{"compound": "gaseous SiBr(OMe)3", "system": "name: bromotrimethoxysilane", "method": "ωB97M-V//ωB97X-D3(BJ)", "Br 4p share of the orbital emptied by vertical ionization [%]": 65, "O 2p share of the orbital emptied by vertical ionization [%]": 27, "H 1s share of the orbital emptied by vertical ionization [%]": 4, "root-mean-square radius of the orbital emptied by vertical ionization [Å]": 2.0}